DFT results

crystal	symmetry	case	functional	density of states within about 0.2 eV of the Fermi level [states/eV per atom]	mean Fermi velocity [10⁵ m/s]
LiPdSn2	No. 225	on the lattice of LiPdGa2	LDA	0.351	7.589